Computed values

Task: estimate the SOGGA11 result for Nb replacing W (next to 3 S and 3 Te) in Ta2W2S7Te [P3m1, #156] (sublattice concentration 1/8) (remark: doubtful: the cells may differ in a second way, such as a distortion that only some of them made, so their differences needn't come from the stated change).
Answer: density of states within about 0.4 eV of the Fermi level 0.465 states/eV per atom

Task: estimate the HSE result for Mn substituting for Ir in L12 TaIr3 [Pm-3m] (1 in 24).
Answer: density of states within about 0.4 eV of the Fermi level 0.240 states/eV per atom, spin polarisation near the Fermi level 5.47 % and largest spin moment on one atom 3.843 μB

Task: estimate the r²SCAN result for Co replacing Fe (next to 8 Fe and 4 Ni) in MnFe6Pt2Ni [P4mm, #99] (doped with 8.33% cobalt).
Answer: density of states within about 0.4 eV of the Fermi level 0.751 states/eV per atom, spin polarisation near the Fermi level -18.35 %, net spin moment of the cell 40.56 μB and largest spin moment on one atom 3.164 μB

Q: What does r²SCAN give for a neutral Cu vacancy in BaPd2Cu3 [P6/mmm] (36-atom cell)?
A: The density of states within about 0.4 eV of the Fermi level is 0.294 states/eV per atom.

Q: What does r2SCAN+SOC give for Zr4Bi3 [I-43d]?
A: The density of states within about 0.4 eV of the Fermi level is 0.741 states/eV per atom.

Task: estimate the r²SCAN result for Pb substituting for Bi in Ca2BiAs [P4/mmm] (1 in 8).
Answer: density of states within about 0.4 eV of the Fermi level 0.392 states/eV per atom

Task: estimate the N12 result for La4RhPd [P4/mcc, #124].
Answer: density of states within about 0.4 eV of the Fermi level 1.323 states/eV per atom

Task: estimate the GGA-PBEsol result for TiCoAl4 [Amm2, #38].
Answer: density of states within about 0.4 eV of the Fermi level 0.564 states/eV per atom

Task: estimate the GGA-PBEsol result for Pd replacing Ga in Cr2GaC MAX phase (sublattice concentration 1/8).
Answer: density of states within about 0.4 eV of the Fermi level 0.881 states/eV per atom

Q: What does vdW-DF-C09 give for Au replacing Ag (14-fold site) in LaAg8Cu4 [C2/m, #12] (sublattice concentration 1/16)?
A: The density of states within about 0.4 eV of the Fermi level is 0.352 states/eV per atom.

Q: What does r²SCAN give for a neutral Nb monovacancy (site 2 of 2) in TiNb4WC4 [P-1, #2] (30-atom supercell)?
A: The density of states within about 0.4 eV of the Fermi level is 0.373 states/eV per atom.

Task: estimate the HSEsol result for Se replacing Te (site 3 of 3) in SnPt3S5Te3 [P1, #1] (sublattice concentration 1/6).
Answer: density of states within about 0.4 eV of the Fermi level 0.084 states/eV per atom

Q: What does GGA-PBEsol give for HfTiPt9In [I4/mmm, #139]?
A: The density of states within about 0.4 eV of the Fermi level is 0.403 states/eV per atom and the energy of mixing from Ti2Pt9In and Hf2Pt9In in the P4/mmm structure is 5.906 meV/atom.

Q: What does HSE give for Pb replacing In in Zr3Pd2In [P4/mmm, #123] (sublattice concentration 1/4)?
A: The density of states within about 0.4 eV of the Fermi level is 0.651 states/eV per atom.

Q: What does GFN1-xTB (tight binding) give for a neutral Ti monovacancy (next to 4 O) in Ti8CO4 [P-4m2, #115] (26-atom supercell)?
A: The density of states within about 0.4 eV of the Fermi level is 2.289 states/eV per atom.

Q: What does MS0 give for C replacing O in Sc5O2 [C2/c, #15] (doped with 25% carbon)?
A: The density of states within about 0.4 eV of the Fermi level is 0.973 states/eV per atom.

Q: What does HSE give for a neutral Ta monovacancy (site 3 of 3) in Ta3TiC3Si [Cm, #8] (24-atom supercell)?
A: The density of states within about 0.4 eV of the Fermi level is 0.235 states/eV per atom.

Task: estimate the HSE result for Hf2N [P-3m1].
Answer: density of states within about 0.4 eV of the Fermi level 0.478 states/eV per atom

Q: What does r²SCAN give for a neutral Sb monovacancy in Ca2Pd3Sb2 [C2/m, #12] (28-atom supercell)?
A: The density of states within about 0.4 eV of the Fermi level is 0.374 states/eV per atom.

Q: What does GGA-PBEsol give for Si replacing Al in Ta6AlGe [Pm-3, #200] (sublattice concentration 1/4)?
A: The density of states within about 0.4 eV of the Fermi level is 1.013 states/eV per atom.

Task: estimate the DFT-LDA result for Bi substituting for S in Sr2Fe3O3S2 [Pbam] (1 in 8).
Answer: density of states within about 0.4 eV of the Fermi level 0.641 states/eV per atom, spin polarisation near the Fermi level -52.20 %, net spin moment of the cell 43.59 μB and largest spin moment on one atom 3.261 μB

Q: What does HSE give for BaCa3Sn2Sb4 [C2, #5]?
A: The density of states within about 0.4 eV of the Fermi level is 0.292 states/eV per atom.

Task: estimate the rev-vdW-DF2 result for Hf4RhCu [P4/mmm].
Answer: density of states within about 0.4 eV of the Fermi level 0.695 states/eV per atom

Q: What does HISS give for Si replacing Ge in Cu2GeS3 [Imm2, #44] (sublattice concentration 1/5)?
A: The density of states within about 0.4 eV of the Fermi level is 0.004 states/eV per atom.